LaGdO2 in No. 166 by DFT-PBEsol -> magnetic moment 1.7 Bohr magnetons per atom
(100)-oriented Fe2La3N3P2 surface in No. 139, film 5.6 angstroms in thickness by DFT-r2SCAN -> magnetic moment 0.4 Bohr magnetons per atom
FeCoPd2 in I4/mmm, (100) surface, 3.7 Å film by DFT-PBEsol -> magnetic moment 1.5 Bohr magnetons per atom
Mn2Ge, (10-10) film, about 14 Å thick, with Fe for the outermost Mn by DFT-r2SCAN -> magnetic moment 2.1 Bohr magnetons per atom
SnMnSe4 in No. 10, nanosheet, 3 ML by r2SCAN+rVV10 -> magnetic moment 0.5 Bohr magnetons per atom
(11-20)-oriented RhKF6 surface in No. 166, film 11.3 angstroms in thickness by BLYP -> magnetic moment 0.2 Bohr magnetons per atom
Au10VNb in No. 12 by DFT (LDA) (remark: not the ground state) -> magnetic moment 0.2 Bohr magnetons per atom
(0001)-oriented Co3Mn surface in No. 166, film 3.9 angstroms in thickness by DFT-HSE06 -> magnetic moment 2.5 Bohr magnetons per atom
VHf4S8Se2 in No. 8, nanosheet, layer number N = 1 by rVV10 -> magnetic moment 0.1 Bohr magnetons per atom
(11-20)-oriented InCr2Cl6 surface in No. 162, film 6.2 angstroms in thickness by DFT-HSE06 -> magnetic moment 0.8 Bohr magnetons per atom
Fe4Pd3Ni in C2/m by DFT-r2SCAN -> magnetic moment 1.7 Bohr magnetons per atom
KMnF4 (potassium tetrafluoromanganate(III)) in No. 14, (010) slab, film 3.8 angstroms in thickness by DFT-r2SCAN -> magnetic moment 0.7 Bohr magnetons per atom
Co2TmB2C in No. 139 by HISS -> magnetic moment 0.6 Bohr magnetons per atom; vs lab value: Co2TmB2C (phase not stated): saturation moment per atom = 0.75 μB (0.65 K, at 15 T)
(10-10)-oriented MnNbAs surface in No. 189, film 16.7 angstroms in thickness by DFT-r2SCAN (remark: not the ground state) -> magnetic moment 1.1 Bohr magnetons per atom
NiMn2O8 in No. 147, nanosheet, 3 ML by MS-B86bl -> magnetic moment 0.2 Bohr magnetons per atom
(101)-oriented AgCoTi4 surface in No. 123, film 11.3 angstroms in thickness by r2SCAN+rVV10 -> magnetic moment 0.3 Bohr magnetons per atom